Calculated properties

r2SCAN predicts that the (1 2 0) face of Tc₃Fe₁₃ (Amm2, no. 38) has a surface formation energy of 2.67 J/m2.
HSE06 predicts that cristobalite-type boron arsenate (I4̄, no. 82) has a calculated bandgap of 6.88 eV.